DFT results

When the N–Si complex (N_O–Si_Y) in cubic yttrium sesquioxide (charge -1, spin 1/2, on the Y site with 6 O at a mean 2.28 Å, about C1 symmetry, nucleus: O with 4 Y at 2.21 to 2.30 Å, 4.17 Å from the atom with the most spin) is calculated with PBEsol on HSE06 geometries (remark: this charge is never the stable one), the ¹⁷O isotropic hyperfine coupling constant is -12.4 MHz, the electron–nuclear dipolar coupling constant T for ¹⁷O (A∥ = A_iso + 2T) is -2.01 MHz and the ∫(ρ↑ − ρ↓) dV over the atom's Voronoi cell is 0.052 electrons.
When the reaction N-H* + AlMeCl2 → N-AlCl2* + CH4 (first ligand exchange) on (0001) surface of β-Si3N4 covered with NH2 (6.0 nm⁻²) and NH (6.0 nm⁻²) (periodic cell with a 1.50 nm² cross section) is calculated with transition-state theory on RPBE//r²SCAN+rVV10 (remark: r2SCAN+rVV10 missed its lab check on barriers), the lg(k/s⁻¹) for passage over the barrier from the adsorbed state at 100 °C is -5.3, the lg(k/s⁻¹) for passage over the barrier from the adsorbed state at 200 °C is -1.3, the lg(k/s⁻¹) for passage over the barrier from the adsorbed state at 300 °C is 1.3 and the lg(k/s⁻¹) for passage over the barrier from the adsorbed state at 400 °C is 3.1.
When random substitution of tantalum by magnesium in Ta (elemental tantalum) (Im-3m) (defect-to-lattice-site ratio 3.0:100, frozen ions, orientationally averaged) is calculated with PBEsol + Kubo-Greenwood, the electrical resistivity in the T → 0 limit is 15.9 μΩ cm and the residual resistivity per unit defect concentration is 5.3 μΩ cm per % of sites.
We ran r²SCAN+rVV10 on a shorted SrVO3(001)/PbZr0.5Ti0.5O3(001)/SrVO3(001) MFM stack (tetragonal P4mm ferroelectric, SrO electrode termination) (cation-plane thickness 17, (Zr,Ti)O2 terminations, ordered Zr-Ti alloy, cubic SrVO3 perovskite electrodes strained to the film, idealized abrupt single-domain model) (remark: not checked against measurements) and found that its out-of-plane strain at the film center relative to bulk with the same in-plane lattice parameters is -1.4 % and its mean cation–anion relative polar displacement along the plane normal in the bulk is 0.42 angstrom.